DFT results

gaseous MgCp(SH), name: (cyclopentadienyl)(sulfanyl)magnesium; CCSD(T)//ωB97X-D3(BJ) (remark: not checked against measurements); vertical ionization energy 8.97 eV; adiabatic ionization energy 8.69 eV; adiabatic electron affinity 0.29 eV; anion vertical detachment energy 1.00 eV
gaseous TiCl3(OAc), name: (acetato)trichlorotitanium; B2GP-PLYP-D3(BJ)//ωB97X-D3(BJ) (remark: not checked against measurements); vertical ionization energy 11.10 eV; adiabatic ionization energy 10.23 eV; vertical electron affinity 1.94 eV; adiabatic electron affinity 2.48 eV; anion vertical detachment energy 2.90 eV
gaseous NtBu, name: tert-butylnitrene; r²SCAN-D4//ωB97X-D3(BJ) (remark: not checked against measurements); vertical ionization energy 9.96 eV; adiabatic ionization energy (the cation is rearranged) 5.90 eV; vertical electron affinity 0.10 eV; anion vertical detachment energy 0.34 eV
gaseous SH(NEt2), name: (diethylamido)hydridosulfur; B2GP-PLYP-D3(BJ)//ωB97X-D3(BJ) (remark: not checked against measurements); vertical ionization energy 8.90 eV; adiabatic ionization energy 7.49 eV; adiabatic electron affinity (the anion is in loosely held pieces) 0.16 eV; anion vertical detachment energy (the anion is in loosely held pieces) 2.57 eV